{"formula": "ordered Mg0.5Zn0.5Te", "sg": "P-4m2, tetragonal", "xc": "PET-OMat-S+D3(BJ) (machine-learned potential)", "ΔH_mix relative to ZnTe (F-43m) and MgTe (F-43m) [meV/atom]": 16.67}